{"formula": "B20 GeRu", "sg": "No. 198", "case": "-3% uniaxial deformation along [001], cell otherwise fixed", "xc": "DFT-r2SCAN", "mean distance to the closest neighbouring atom [Å]": 2.436, "shortest Ge–neighbor distance in the first coordination shell [Å]": 2.436, "longest Ge–X distance (X = first-shell neighbor) [Å]": 3.021}
{"formula": "Ba2H4Pt", "sg": "No. 139", "case": "at the lattice parameters of Sr2PtH4", "xc": "DFT-HSE06", "mean distance to the closest neighbouring atom [Å]": 2.132, "mean bond length between the Ba site and its 8 nearest neighbours [Å]": 2.610}
{"formula": "Al2OTi6", "sg": "No. 225", "case": "at the lattice parameters of Ti6Ga2O", "xc": "DFT-r2SCAN", "mean distance to the closest neighbouring atom [Å]": 2.273, "mean bond length between the Al site and its 12 nearest neighbours [Å]": 2.866}
{"formula": "Al5As2InP4", "sg": "No. 156", "case": "at the lattice parameters of InAl5P4Sb2", "xc": "DFT-r2SCAN", "mean distance to the closest neighbouring atom [Å]": 2.476, "mean bond length between the As site and its 4 nearest neighbours [Å]": 2.545}
{"formula": "CoPtRuW", "sg": "No. 47", "case": "at the lattice parameters of WRuCoNi", "xc": "DFT-r2SCAN", "mean distance to the closest neighbouring atom [Å]": 2.587, "mean bond length between the Pt site and its 12 nearest neighbours [Å]": 2.605}
{"formula": "gallium niobate (GaNbO4)", "sg": "No. 82", "case": "at the lattice parameters of GaVO4", "xc": "DFT-PBEsol", "mean distance to the closest neighbouring atom [Å]": 1.820, "mean bond length between the Nb site and its 4 nearest neighbours [Å]": 1.835}
{"formula": "Al2In4PSb5", "sg": "No. 156", "case": "at the lattice parameters of In4Al2PAs5", "xc": "DFT-r2SCAN", "mean distance to the closest neighbouring atom [Å]": 2.523, "mean bond length between the Sb site and its 4 nearest neighbours [Å]": 2.598}
{"formula": "AuCu2Ir", "sg": "No. 160", "case": "at the lattice parameters of NiAuCu2", "xc": "DFT-r2SCAN", "mean distance to the closest neighbouring atom [Å]": 2.497, "mean bond length between the Ir site and its 12 nearest neighbours [Å]": 2.688}